| compound | space group | case | functional | remark | result |
|---|---|---|---|---|---|
| beta-Ga₂O₃ | - | Ga vacancy (V(Ga)), charge -1, spin 1, on the Ga site with 4 O at a mean 1.84 Å, about C2h symmetry, nucleus: Ga with 6 O at 1.97 to 2.03 Å, part of the defect, 3.72 Å from the atom with the most spin | r²SCAN on HSE06 geometries | the isotropic part lacks core polarization; in a test radical the isotropic part was over 25% off the all-electron value | isotropic ⁶⁹Ga hyperfine coupling a -4.48 MHz; axial ⁶⁹Ga hyperfine coupling b (A∥ = a + 2b) 0.38 MHz |
| amorphous InGaZnO_x (In/Ga/Zn molar ratio 3/1/1) | - | O atom (bonded to 1 In, 2 Ga and 1 Zn; 3.69 Å from the defect) at interstitial H (charge +1; as a hydroxyl; nearest metals Ga at 2.6 Å, In at 2.6 Å, In at 2.6 Å, In at 3.0 Å and Zn at 3.2 Å) | LAK on r²SCAN geometries | such values missed their lab check; a learned potential made the glass | quadrupole coupling C_Q of ¹⁷O -2.47 MHz |
| bare amorphous InGaZnO4 | - | surface O atom (bonded to 3 Zn, and to Al of the adsorbate; 1.6 Å below the adsorbate-free surface's top heavy atom) beside intact adsorbed AlEt3, coverage 0.86 per nm² | r²SCAN+rVV10 | one small patch, and a learned potential made the glass; at best metastable, as a reacted form is lower | shortest bond length O-Zn 1.96 Å; longest bond length O-Zn 2.11 Å; bond length O-Al (to the adsorbate) 1.82 Å |
| the reaction TaBr2* → TaBr* + Br* on N-terminated ε-TaN(10-11) | - | - | r²SCAN+rVV10//rev-vdW-DF2 | the same calculation in rev-vdW-DF2 missed its lab check; the top lies below the separated reactants or products | activation barrier from the adsorbed reactant -0.01 eV |
| NaCl-type ZnO with Sr substituting 8.33% of the cations | - | fully relaxed Zn₄₄Sr₄O₄₈ supercell, one special quasi-random structure | DFT (LDA) | the same calculation in r2SCAN+rVV10 missed its lab check | energy relative to the wurtzite phase 197.3 meV per formula unit |
| Ir | Fm3̄m | Al solute substituting for Ir at the edge dislocation with Burgers vector 1/2⟨110⟩, b = 1/2⟨110⟩, line direction ⟨112⟩, slip plane (111), defect spacing of 9.4 Å along the line | DFT-PBEsol | - | distance from Al to its nearest atom (at the core) 2.55 Å; Löwdin charge of Al (at the core) -0.53 e; distance of its best site from the core's centre 3.4 Å; excess Voronoi volume of its best site in the clean core 8.3 % |
| amorphous HfO₂ with 6.7 OH/nm² | - | reaction Hf(NMe2)4 → HfC8H24N4(H)* (in which the surface's O-H bond parts, with what it took from the surface in brackets; Hf(NMe2)4 = tetrakis(dimethylamido)hafnium) at a full inhibitor layer of benzenethiol (bound by PhSH + OH* → C6H5S* + H2O; 4.2 per nm²), 1.19 nm² surface unit cell, gas-phase pressure of 10 Pa | transition-state theory on ωB97M-V//r²SCAN+rVV10 | not checked against measurements; a product has no bond to the surface, and might desorb; an unconfirmed saddle; one patch of a glass that a learned potential made; other bonds change too; with estimated vibrations | log10 of the reverse rate constant in s⁻¹ (250 °C) -0.3 |
| Hf-doped rutile TiO₂ (1 Hf replacing Ti in 8 formula units) | - | (110) film clamped to the lattice of IrO2, space group Imm2, the ideal rutile cell's axes a ≤ b | PBEsol on r²SCAN+rVV10 geometries | not checked against measurements; functionals give different space groups; for one orientation of the dopants | mean Born effective charge of O along a -3.16 e; mean Born effective charge of O along b -3.16 e; mean Born effective charge of O along c -3.37 e |
| gas-phase dissociation MoMeF2 → MoF2 + CH3 | - | - | B2GP-PLYP-D3(BJ)//ωB97X-D3(BJ) | not checked against measurements | bond dissociation energy at 0 K 2.61 eV |
| NbP | I4₁md | free-standing (100) slab, 0.5 nm thick,, 3 monolayers | RPBE on rescaled r²SCAN geometries | functionals differ widely on its moments | density of states at the Fermi level 0.868 states/(eV atom) |
| Si(001) surface with a 2×1 surface unit cell and Cl termination | - | reaction H(g) + Cl* → HCl(g) (abstraction by a radical) at a surface Ge atom next to Ge, 2.36 nm² surface cell | HSE06-D3(BJ)//r²SCAN+rVV10 | r2SCAN+rVV10 missed its lab check on barriers | activation barrier (from the adsorbed state) 0.15 eV; transition-state energy (relative to the separated reactants) 0.13 eV; reverse barrier (from the adsorbed products) 1.26 eV; overall barrier (largest rise from any state to a later one, desorption included) 0.30 eV |
| substitutional N at the O site in amorphous In₂O₃ | - | site: O, original coordination: 4 In (2.06, 2.13, 2.21, 2.44 Å) | DFT-r2SCAN | a learned potential made the glass; not checked against measurements, and a related check on crystals missed; the RPA puts such levels lower in energy; one site in one model; in a larger cell the conduction band may take its electrons | transition level below conduction band (+1/-1) 0.27 eV |